Calculated properties

We ran HSE on tetragonal Mg4PtCu3 (No. 123) and found that its density of states within about 0.2 eV of the Fermi level is 0.249 states/eV per atom.